Calculated properties

the study of a defect in DD-RSH-CAM (on r²SCAN+rVV10's structures) run on monoclinic As₄S₅ (P2₁/m), Au interstitial finished: donor level below the CBM (DD-RSH-CAM) = 0.58 eV, DD-RSH-CAM acceptor transition level of the defect relative to the valence band maximum = 2.38 eV, deepest defect level from the nearest band edge (DD-RSH-CAM) = 0.58 eV
r²SCAN+rVV10, against HSE06's band edges run on anorpiment (As₂S₃), Pd substituting for As finished: donor level below the CBM = 1.87 eV, acceptor ionization energy = 0.77 eV, deepest defect level measured from the nearest band edge = 0.77 eV, defect emission peak energy = 1.39 eV, classical capture barrier = 1.44 eV
HSEsol run on MoBe8Sn4Si3As16 (I-4) finished: formation energy per atom = -0.20 eV atom⁻¹
r2SCAN meta-GGA run on orthorhombic ordered Sn₀.₉₃₇₅Ge₀.₀₆₂₅O₂ (Fmmm), (010)-oriented surface finished: surface formation energy = 1.37 J/m²
r2SCAN meta-GGA run on monoclinic LaYO₂(O₂) (Cm), (010)-oriented surface (remark: with the H2O split) finished: adsorption energy (E_ads) of H₂O = -1.84 eV
r²SCAN0 run on monoclinic Ba₁₅TmHf₁₆O₄₈ (Cm) finished: mass density = 8.46 g cm⁻³, energy above the lowest-energy combination of other phases = 41 meV/atom
r2SCAN meta-GGA run on La2ZnPtO6 (P21/c), (111) surface finished: surface formation energy = 1.42 J/m²
r2SCAN meta-GGA run on tetragonal KAg₂AsO₄ (I4̄2m) finished: mass density = 5.34 g cm⁻³, energy above the lowest-energy combination of other phases = -12 meV/atom, atomization energy per atom = 3.73 eV atom⁻¹